1. InF₃(01-12), reaction In* + F* + Ga(NMe2)3(g) → In(NMe2)* + GaF(NMe2)2(g) at a top In atom (originally bonded to 6 F), periodic surface cell, 1.17 nm² in area: ωB97M-V//r2SCAN+rVV10 (remark: not checked against measurements) ΔE_uptake of the ligand -0.44 eV
2. fluorinated α-Al2O3(0001), with 15.3 F per nm², reaction Al* + F* + H2(g) → AlH* + HF(g) at a top Al atom (originally bonded to 3 O and 3 F), 1.37 nm² cell: ωB97M-V//r2SCAN+rVV10 (remark: not checked against measurements) ΔE_uptake of the ligand 2.11 eV
3. F-covered α-cristobalite SiO₂(101), 4.9 F per nm², reaction Si* + F* + CF3COOH(g) → Si(CF3COO)* + HF(g) at a top Si atom (originally bonded to 3 O and 1 F), periodic surface cell, 1.63 nm² in area: HSE06-D3(BJ)//r2SCAN+rVV10 (remark: not checked against measurements) ΔE_uptake of the ligand 0.50 eV
4. ZnF2(110) with one added ZnF2 unit, reaction Zn(CH3)* + F* + CH4(g) → Zn(CH3)2* + HF(g) at the added Zn atom (originally bonded to 5 F), 1.65 nm² cell: ωB97M-V//r2SCAN+rVV10 (remark: not checked against measurements; a state may be metastable) ΔE_uptake of the ligand 1.89 eV
5. fluorinated β-Ga₂O₃ (010) surface with an F coverage of 11.6 nm⁻², reaction Ga* + THF(g) → Ga(THF)* at a top Ga atom (originally bonded to 3 F and 2 O), periodic surface cell, 1.37 nm² in area: rev-vdW-DF2//r2SCAN+rVV10 (remark: not checked against measurements; the surface is metastable, as it has a lower form) ΔE_uptake of the ligand -1.58 eV
6. clean wurtzite ZnO(10-10) surface, reaction Zn* + Hdmae(g) → Zn(dmae)* + H* (on O) (dmae = 2-dimethylaminoethoxide) at a top Zn atom (originally bonded to 3 O), periodic surface cell, 1.34 nm² in area: HSE06-D3(BJ)//r2SCAN+rVV10 (remark: not checked against measurements) ΔE_uptake of the ligand -2.27 eV
7. β-ZrF4(-111), reaction Zr(HCOO)* + F* + HCOOH(g) → Zr(HCOO)2* + HF(g) at a top Zr atom (originally bonded to 6 F), 1.80 nm² cell: rev-vdW-DF2//r2SCAN+rVV10 (remark: not checked against measurements) ΔE_uptake of the ligand 0.13 eV
8. NiCl₂(10-14), reaction Ni* + Cl* + H2O(g) → Ni(OH)* + HCl(g) at a top Ni atom (originally bonded to 5 Cl), periodic surface cell, 1.44 nm² in area: RPBE//r2SCAN+rVV10 (remark: not checked against measurements) ΔE_uptake of the ligand 0.37 eV
9. 5-fold site of α-AlF₃(01-12), reaction Al(hfac)* + F* + Hhfac(g) → Al(hfac)2* + HF(g) at a top Al atom (originally bonded to 5 F), periodic surface cell, 1.92 nm² in area: RPBE//r2SCAN+rVV10 (remark: not checked against measurements; a state may be metastable) ΔE_uptake of the ligand 3.00 eV
10. amorphous HfO2 with 6.7 F per nm², reaction Hf* + F* + HBr(g) → HfBr* + HF(g) at a top Hf atom (originally bonded to 5 F and 1 O), 1.19 nm² cell: RPBE//r2SCAN+rVV10 (remark: not checked against measurements; one patch of a glass that a learned potential made; the surface is metastable, as it has a lower form) ΔE_uptake of the ligand 0.37 eV
11. fivefold site on the (100) surface of ScF₃, reaction ScBr* + F* + HBr(g) → ScBr2* + HF(g) at a top Sc atom (originally bonded to 5 F), periodic surface cell, 1.62 nm² in area: HSE06-D3(BJ)//r2SCAN+rVV10 (remark: not checked against measurements; a state may be metastable) ΔE_uptake of the ligand 0.01 eV
12. GaN(0001), with three F for every four top Ga atoms, reaction Ga* + F* + SiCl4(g) → GaCl* + SiFCl3(g) at a top Ga atom (originally bonded to 3 N and 3 F), periodic surface cell, 1.40 nm² in area: HSE06-D3(BJ)//r2SCAN+rVV10 (remark: not checked against measurements; the polar slab has an unscreened field) ΔE_uptake of the ligand -1.08 eV
13. clean m-HfO₂(-111), reaction Hf(acnac)* + Hacnac(g) → Hf(acnac)2* + H* (on O) (acnac = 4-iminopent-2-en-2-olate) at a top Hf atom (originally bonded to 6 O), periodic surface cell, 1.31 nm² in area: ωB97M-V//r2SCAN+rVV10 (remark: not checked against measurements; a state may be metastable) ΔE_uptake of the ligand -1.78 eV
14. AgCl(100), reaction Ag(NH3)* + NH3(g) → Ag(NH3)2* at a top Ag atom (originally bonded to 4 Cl), periodic surface cell, 1.81 nm² in area: r2SCAN+rVV10 (remark: not checked against measurements; a state is an ion pair, not a neutral adsorbed molecule; a state may be metastable; the whole slab distorted, so it may not be the real surface) ΔE_uptake of the ligand -0.57 eV
15. SnO₂(110) (rutile, fluorinated, F coverage 9.3 nm⁻²), reaction Sn* + F* + Hacac(g) → Sn(acac)* + HF(g) at a top Sn atom (originally bonded to 5 O and 1 F), periodic surface cell, 1.29 nm² in area: RPBE//r2SCAN+rVV10 (remark: not checked against measurements; sensitive to the slab's thickness) ΔE_uptake of the ligand 1.17 eV
16. HfF4(100), reaction Hf(CF3COO)2* + F* + CF3COOH(g) → Hf(CF3COO)3* + HF(g) at a top Hf atom (originally bonded to 6 F), 1.52 nm² cell: HSE06-D3(BJ)//r2SCAN+rVV10 (remark: not checked against measurements) ΔE_uptake of the ligand -0.49 eV
17. fluorinated bixbyite In₂O₃(111), F areal density 3.4 × 10¹⁴ cm⁻², reaction In* + F* + HBr(g) → InBr* + HF(g) at a top In atom (originally bonded to 3 O and 3 F), periodic surface cell, 1.78 nm² in area: RPBE//r2SCAN+rVV10 (remark: not checked against measurements) ΔE_uptake of the ligand -0.31 eV
18. fluorinated anatase TiO₂(101) carrying 10.3 F/nm², reaction Ti* + F* + Hacac(g) → Ti(acac)* + HF(g) at a top Ti atom (originally bonded to 4 O and 2 F), periodic surface cell, 1.16 nm² in area: r2SCAN+rVV10 (remark: not checked against measurements) ΔE_uptake of the ligand -0.22 eV
19. LaF₃(0001), reaction La(acac)2* + F* + Hacac(g) → La(acac)3* + HF(g) at a top La atom (originally bonded to 9 F), periodic surface cell, 1.33 nm² in area: rev-vdW-DF2//r2SCAN+rVV10 (remark: not checked against measurements; a state may be metastable) ΔE_uptake of the ligand 0.57 eV
20. CuCl₂(001), reaction Cu(NMe3)* + NMe3(g) → Cu(NMe3)2* at a top Cu atom (originally bonded to 4 Cl), periodic surface cell, 1.67 nm² in area: rev-vdW-DF2//r2SCAN+rVV10 (remark: not checked against measurements; a lower magnetic state may exist; a state may be metastable; its electronic state is in doubt) ΔE_uptake of the ligand -0.29 eV
21. (100) crystal face of the δ form of ZnCl₂, reaction Zn(NMe3)* + NMe3(g) → Zn(NMe3)2* at a top Zn atom (originally bonded to 4 Cl), periodic surface cell, 1.82 nm² in area: r2SCAN+rVV10 (remark: not checked against measurements; a state may be metastable; includes a rearrangement of the surface) ΔE_uptake of the ligand -0.33 eV
22. CoCl₂(10-14), reaction Co* + Cl* + HBr(g) → CoBr* + HCl(g) at a top Co atom (originally bonded to 5 Cl), periodic surface cell, 1.49 nm² in area: HSE06-D3(BJ)//r2SCAN+rVV10 (remark: not checked against measurements) ΔE_uptake of the ligand -0.16 eV
23. YF3(010), reaction Y* + pyridine(g) → Y(py)* (py = pyridine) at a top Y atom (originally bonded to 8 F), 1.66 nm² cell: rev-vdW-DF2//r2SCAN+rVV10 (remark: not checked against measurements) ΔE_uptake of the ligand -1.00 eV
24. unpassivated MgO(100) surface, reaction Mg* + Hacnac(g) → Mg(acnac)* + H* (on O) (acnac = 4-iminopent-2-en-2-olate) at a top Mg atom (originally bonded to 5 O), periodic surface cell, 1.41 nm² in area: ωB97M-V//r2SCAN+rVV10 (remark: not checked against measurements) ΔE_uptake of the ligand -1.01 eV
25. amorphous form of AlOF, reaction Al(CO)* + CO(g) → Al(CO)2* at a top Al atom (originally bonded to 4 F and 2 O), 1.39 nm² supercell with the surface rebuilt: RPBE//r2SCAN+rVV10 (remark: not checked against measurements; a state may be metastable; one site of one small amorphous model) ΔE_uptake of the ligand 2.03 eV
26. bare CoO(100), reaction Co* + Hhfac(g) → Co(hfac)* + H* (on O) at a top Co atom (originally bonded to 5 O), 1.42 nm² cell: rev-vdW-DF2//r2SCAN+rVV10 (remark: not checked against measurements; its electronic state is in doubt) ΔE_uptake of the ligand -1.60 eV
27. MgCl2(10-14), reaction Mg* + en(g) → Mg(en)* (en = ethylenediamine) at a top Mg atom (originally bonded to 5 Cl), 1.56 nm² cell: ωB97M-V//r2SCAN+rVV10 (remark: not checked against measurements) ΔE_uptake of the ligand -1.99 eV
28. SrF2(111), reaction Sr* + pyridine(g) → Sr(py)* (py = pyridine) at a top Sr atom (originally bonded to 7 F), 1.29 nm² cell: ωB97M-V//r2SCAN+rVV10 (remark: not checked against measurements) ΔE_uptake of the ligand -0.61 eV
29. GaF3(01-12) at its sixfold site, reaction Ga(CH3)* + F* + Al(CH3)3(g) → Ga(CH3)2* + AlF(CH3)2(g) at a top Ga atom (originally bonded to 6 F), 2.01 nm² cell: ωB97M-V//r2SCAN+rVV10 (remark: not checked against measurements; a state may be metastable) ΔE_uptake of the ligand -0.29 eV
30. (111)-oriented bixbyite Sc₂O₃ with a clean surface, reaction Sc* + CF3COOH(g) → Sc(CF3COO)* + H* (on O) at a top Sc atom (originally bonded to 5 O), periodic surface cell, 1.67 nm² in area: HSE06-D3(BJ)//r2SCAN+rVV10 (remark: not checked against measurements; a state may be metastable) ΔE_uptake of the ligand -2.67 eV